DFT results

At the optB88-vdW//r2SCAN+rVV10 level, MoCl5 adsorbed on a full inhibitor layer of trimethoxy(phenyl)silane (bound by SiPh(OMe)3 → SiC8H11O2* + CH3O*; 1.1 per nm²) on TiN (100), bare (1.78 nm² cell) (remark: not checked against measurements; its electronic state is in doubt) shows a molecular adsorption energy (negative if bound) of -6.45 eV. According to HSE06-D3(BJ)//r2SCAN+rVV10, MoO2Cl2 adsorbed on a full inhibitor layer of (dimethylamino)trimethylsilane (bound by SiMe3(NMe2) + H* → SiC3H9* + C2H7N; 2.8 per nm²) on OH-terminated amorphous SiO2 (4.1 OH nm⁻²) (1.45 nm² cell) (remark: not checked against measurements; one patch of a glass that a learned potential made; the slab has a lower form) has a molecular adsorption energy (negative if bound) of -0.59 eV. According to optB88-vdW//r2SCAN+rVV10, bis(cyclopentadienyl)dihydridomolybdenum adsorbed on a full inhibitor layer of (dimethylamino)trimethylsilane (bound by SiMe3(NMe2) → SiC5H14N* + ½ H2; 2.0 per nm²), less one molecule per cell, on bare W(110) surface (1.48 nm² cell) (remark: not checked against measurements) has a molecular adsorption energy (negative if bound) of -3.75 eV. According to rev-vdW-DF2//r2SCAN+rVV10, MoCl5 adsorbed on a full inhibitor layer of diethyl sulfide (bound by Et2S → C2H5S* + C2H5*; 2.6 per nm²) on bare Mo(110) surface (1.54 nm² cell) (remark: not checked against measurements; the inhibitors move aside, over an unknown barrier) has a molecular adsorption energy (negative if bound) of -4.31 eV. At the optB88-vdW//r2SCAN+rVV10 level, tetrakis(dimethylamido)hafnium adsorbed on a full inhibitor layer of thiophene (bound by thiophene → C4H3S* + ½ H2; 4.7 per nm²) on bare Cu(111) surface (1.48 nm² cell) (remark: not checked against measurements) shows a molecular adsorption energy (negative if bound) of -0.72 eV. At the optB88-vdW//r2SCAN+rVV10 level, (cyclopentadienyl)tris(dimethylamido)hafnium adsorbed on a full inhibitor layer of acetylacetone (enol) (bound by Hacac + OH* → C5H7O2* + H2O; 3.3 per nm²), less one molecule per cell, on OH-terminated amorphous HfO2 (6.7 OH nm⁻²) (1.19 nm² cell) (remark: not checked against measurements; one patch of a glass that a learned potential made) shows a molecular adsorption energy (negative if bound) of -0.97 eV. At the r2SCAN+rVV10 level, dichlorodimethylsilane adsorbed on amorphous Al2O3 with 7.2 OH per nm² (1.11 nm² cell) (remark: not checked against measurements; one patch of a glass that a learned potential made; the slab has a lower form) shows a molecular adsorption energy (negative if bound) of -0.94 eV. At the ωB97M-V//r2SCAN+rVV10 level, Mo(CO)6 adsorbed on a full inhibitor layer of trichloro(propyl)silane (bound by Si(nPr)Cl3 + H* → SiC3H7Cl2* + HCl; 2.6 per nm²) on amorphous Si3N4 with 4.3 NH2 and 4.3 NH per nm² (1.16 nm² cell) (remark: not checked against measurements; one patch of a glass that a learned potential made; the slab has a lower form) shows a molecular adsorption energy (negative if bound) of -0.68 eV.